Computed values

The reaction Se-Se + HCl → Se-Cl + H-Se of one molecule with one Se-Se bond in GeSe2 in non-crystalline form (at one 2.35 Å bond picked as typical, with the attacked Se bonded to 1 Se and 1 Ge, and the leaving Se to 1 Se and 1 Ge at an angle of 96° to the bond, with the molecule beside it, before it reacts) was studied in r2SCAN+rVV10 (remark: a learned potential made the glass), where its internuclear distance r(Se–Se), attacked atom to leaving atom equals 2.34 Å, its Se(attacked)–Cl(molecule) distance equals 4.23 Å, its distance between the attacking molecule's chlorine and the transferring hydrogen equals 1.32 Å and its Se···H distance (leaving atom to transferred atom) equals 7.40 Å.